Simulation summary

α-quartz silica (space group No. 154), complex of a carbon substitutional on silicon and a gallium substitutional on silicon, charge 0, spin 1/2, about C1 symmetry, nucleus: Si with 4 O at 1.61 to 1.62 Å, 3.52 Å from the atom with the most spin
functional: r²SCAN on HSE06 geometries
site spin magnetisation (Voronoi-cell integration): 0.000 electrons

gas-phase dissociation Al(OAc)⁺ → Al + OAc⁺ (rearranged)
functional: ωB97M-V//ωB97X-D3(BJ)
remark: not checked against measurements
dissociation energy D_0: 5.13 eV

an extra Ge atom in amorphous Al2O3, Fermi level at mid-gap
functional: DD-PBE0 on r²SCAN geometries
remark: not checked against measurements; a learned potential made the glass
energetically favored charge state: 2 e

F-covered amorphous Al₂O₃ (7.2 F atoms/nm²), reaction Al* + 3 F* + 3 SiI4(g) → Al vacancy + AlI3(g) + 3 SiFI3(g) at a top Al atom (originally bonded to 2 O and 2 F), 1.11 nm² cell
functional: HSE06-D3(BJ)//r²SCAN+rVV10
remark: r2SCAN+rVV10 missed its lab check on which materials etch; one patch of a glass that a learned potential made; the surface is metastable, as it has a lower form
energy change of the overall reaction per etched atom: 2.65 eV

formation of SiCl₂* and iPr-amd* from SiCl₂N(C(CH₃)(NCH(CH₃)₂))(CH(CH₃)₂)* on the CoSi₂(110) surface terminated by Co and Si atoms, iPr-amd: N,N'-diisopropylacetamidinate
functional: r²SCAN+rVV10//rev-vdW-DF2
remark: the same calculation in rev-vdW-DF2 missed its lab check
activation barrier relative to the adsorbed reactant: 0.54 eV

H-occupied O vacancy in amorphous In-Zn oxide with In:Zn = 1:3, mean over 4 sites with 2 In + 2 Zn around the site
functional: hybrid DFT (HSE06)
remark: a learned potential made the glass; not checked against measurements
reaction energy per H for filling the vacancy from H₂ gas (negative = favorable), charge state 0 when empty and +1 when filled, Fermi level at the CBM: -0.47 eV
reaction energy per H for filling the vacancy from H₂ gas (negative = favorable), charge state +2 when empty and +1 when filled, Fermi level at the CBM: -0.24 eV

amorphous oxide of In and Ga in the atomic ratio 3:1, O atom (bonded to 4 In; 2.91 Å from the defect) at an O vacancy holding one H (charge +1; as H on metal; the missing O was bonded to 2 In and 2 Ga; nearest metals Ga at 2.0 Å, In at 2.1 Å, Ga at 2.3 Å, In at 2.7 Å and Ga at 3.3 Å)
functional: LAK on r²SCAN geometries
remark: such values missed their lab check; a learned potential made the glass; the sign means little, as η is near 1
oxygen-17 quadrupolar coupling C_Q: 1.05 MHz

CoSi (cobalt monosilicide) (space group No. 198), off-center substitutional Cl at the Co site
functional: PBEsol + defect scattering theory
remark: not checked against measurements; only the initial slope, as a whole at.% may add far less; may not be converged with the cell's size
residual resistivity per atomic percent in the dilute limit: 1990 μΩ cm per at.%

bilayer of α-In2Se3 (fourfold side up) on α-In2Se3 (fourfold side down) midway between AbBcA BaCcB and AbBcA CbAaC stacking, sites lettered from the bottom, anions in capitals
functional: r²SCAN+rVV10
remark: not checked against measurements; a layer's own planes slip at some shifts, so it may keep its form only by symmetry
energy referenced to the AbBcA BaCcB stacking order: 21.91 meV per unit cell
perpendicular distance between facing atomic planes of neighbouring layers: 3.210 Å

Mo(110), with half a layer of O in threefold hollows (2×1), surface Mo atom (bonded to 2 O and 10 Mo, and to O of the adsorbate; 1.1 Å below the adsorbate-free surface's top heavy atom) beside reacted N2O (split into N2 (on Mo) and O (on Mo)), coverage 0.89 per nm²
functional: r²SCAN ΔSCF on r²SCAN+rVV10 geometries
remark: other products may be lower
Mo 3d5/2 binding energy (referenced to the Fermi level, calibrated to one measured line): 228.64 eV
E_B(Mo 3d5/2) − E_B(substrate Mo 3d5/2): 0.74 eV
initial-state component of the Mo 3d5/2 binding energy shift with respect to the substrate line: 0.83 eV
Mo 3d5/2 final-state shift vs. the substrate line: -0.09 eV

initially bare wurtzite ZnO(101̄0) with 0.7 × 10¹⁴ O cm⁻² each replaced by 2 F, removal of one surface atom as ZnF2(g), 1.34 nm² cell
functional: RPBE//r²SCAN+rVV10
remark: not checked against measurements; an upper bound
E_rem, lowest value among the sites found, any ligands sourced from the surface: 2.47 eV

the gas-phase ion-pair formation e⁻ + LaCl3(NCMe) → LaCl3⁻ + MeCN⁺ + e⁻, NCMe: acetonitrile
functional: r²SCAN-D4//ωB97X-D3(BJ)
remark: not checked against measurements
minimum energy thermochemically required for the reaction at 0 K: 11.31 eV

amorphous SiCN:H dielectric whose H atomic fraction is 39% (represented by Si₃₆N₂₂C₂₈H₅₄), reaction Si-H + CH3OH → Si-OCH3 + H2 of one molecule with one Si-H bond, at one 1.49 Å bond picked for a low product, with the attacked Si bonded to 1 H, 1 N and 2 C, and the leaving H to 1 Si
functional: transition-state theory on r²SCAN+rVV10
remark: not checked against measurements; the glass is a bond-switching model; no tunnelling or back reaction
log10(A/s⁻¹) at 900 °C (ZPE term included in A): 12.6

amorphous Si3N4 with 4.3 NH2 and 4.3 NH per nm², trichloro(cyclopentadienyl)hafnium adsorbed on a full inhibitor layer of acetic acid (bound by AcOH + NH2* → C2H3O2* + NH3; 4.3 per nm²), less one molecule per cell,, 1.16 nm² cell
functional: transition-state theory on r²SCAN+rVV10
remark: not checked against measurements; one patch of a glass that a learned potential made; the slab has a lower form; with estimated vibrations
Arrhenius activation energy of molecular desorption at 250 °C: 1.46 eV
log10 of the desorption prefactor of the molecularly adsorbed species in s⁻¹ at 250 °C: 19.6
log10(k_des/s⁻¹) for molecular desorption at 150 °C: 2.1
log10(k_des/s⁻¹) for molecular desorption at 250 °C: 5.4
log10(k_des/s⁻¹) for molecular desorption at 350 °C: 7.7

amorphous indium gallium zinc oxide with an atomic ratio of In:Ga:Zn = 4:2:3, O atom (neighbours Ga at 1.82 Å (which has 4 O), Zn at 2.01 Å (5 O), In at 2.03 Å (5 O)), defect-free, quenched sample 4
functional: r²SCAN ΔSCF
remark: not checked against measurements; a learned potential made the glass
ΔE_B(O 1s) with respect to the pristine-film O average: 0.04 eV

amorphous HfO2 with 6.7 OH per nm², C atom (bonded to 3 H and Si; one of 3 alike) of intact adsorbed SiMe3(OMe), coverage 0.84 per nm²
functional: HSE06 ΔSCF on r²SCAN+rVV10 geometries
remark: not checked against measurements; one small patch, and a learned potential made the glass
core-level C 1s binding-energy shift (relative to C bonded to 3 H and Si in gaseous SiMe3(OMe)): -0.77 eV

fully oxygen-covered TiN(111), with the O adatoms extending the N sublattice and a third of them carrying H, F atom (bonded to Mo; F-Mo 1.84 Å) of intact adsorbed MoF6, coverage 1.08 per nm²
functional: r²SCAN ΔSCF on r²SCAN+rVV10 geometries
remark: not checked against measurements; an idealized termination; may be in another magnetic state; a bond of the surface opens
ΔBE(F 1s) vs. F bonded to Mo in MoF₆(g) (adsorbate-free surface work function Φ added): -5.71 eV
initial-state F 1s chemical shift referenced to Mo-bonded F in the free MoF₆ molecule, after adding the surface's pre-adsorption work function: -2.15 eV
final-state term of ΔBE(F 1s) vs. F bonded to Mo in gas-phase MoF₆, after adding the work function Φ of the adsorbate-free surface: -3.56 eV

K–Zn pair (neutral atoms, isolated), lowest electronic state found, spin-unrestricted
functional: scalar-relativistic r²SCAN
spin-squared expectation value ⟨S²⟩ at 1.8 Å: 0.76
spin-squared expectation value ⟨S²⟩ at 2 Å: 0.76
spin-squared expectation value ⟨S²⟩ at 2.2 Å: 0.76
spin-squared expectation value ⟨S²⟩ at 2.4 Å: 0.75
spin-squared expectation value ⟨S²⟩ at 2.6 Å: 0.76
spin-squared expectation value ⟨S²⟩ at 2.8 Å: 0.76

ZrO₂:(Lu,Nb) in the polar Pca2₁ phase, on 12.5% and 12.5% of cation sites respectively, stress-free, one quasi-random Zr24Lu4Nb4O64 cell, uniform polarization reversal through the tetragonal structure
functional: HSE06 on r²SCAN+rVV10 geometries
calculated band gap (at the transition state): 4.7 eV

wz-GaN:Zn,Ge with 4.17% Zn and 4.17% Ge as percentages of all cation sites, stress-free, one quasi-random Ga44Zn2Ge2N48 cell, single domain
functional: DFT (r2SCAN)
remark: not checked against measurements
piezoelectric coefficient e33: 0.72 C/m²
piezoelectric coefficient e31: -0.41 C/m²
piezoelectric coefficient e15: -0.28 C/m²
clamped-film piezoelectric coefficient e31,f: -0.58 C/m²

polar orthorhombic (Pca21) Hf0.5Zr0.5O2 with Al on 6.25% of the cation sites and W on 3.12% of the cation sites, stress-free, one quasi-random Zr15Hf14Al2WO64 cell, single domain, axis 1 the long one and 3 along the polarization as counted from fluorite
functional: hybrid DFT (HSE06)
remark: not checked against measurements
clamped-film piezoelectric coefficient d33,f along c: -5.54 pm/V

amorphous oxide of In and Zn in the atomic ratio 1:5, Zn atom (bonded to 4 O; 3.45 Å from the defect) at interstitial H (charge +1; as a hydroxyl; nearest metals Zn at 2.5 Å, Zn at 2.5 Å, Zn at 2.6 Å, Zn at 2.7 Å and Zn at 2.8 Å)
functional: DFT (r2SCAN)
remark: not checked against measurements; a learned potential made the glass; includes a lasting rearrangement of the glass; without the cell's charged background, about 0.2 eV higher per unit of positive charge; with the core hole its sign may differ
ΔE_B(Zn 1s, initial state) with respect to the pristine-film Zn average: -0.03 eV
Zn 1s BE shift (initial state only, same atom, defective minus pristine): -0.07 eV

Ge–Nb pair (neutral atoms, isolated), lowest electronic state found, head-on collision, by centre-of-mass energy
functional: scalar-relativistic MP2
remark: not checked against measurements
minimum interatomic separation R_min in a collision at 1000 eV: 0.615 Å
minimum interatomic separation R_min in a collision at 3000 eV: 0.4385 Å

AlAs (space group F-43m), antiphase boundary on (110), after sliding sideways from the ideal structure, under 2% tensile biaxial strain in the plane
functional: PBEsol on r²SCAN geometries
remark: not checked against measurements
fault energy per unit area: 795 mJ/m²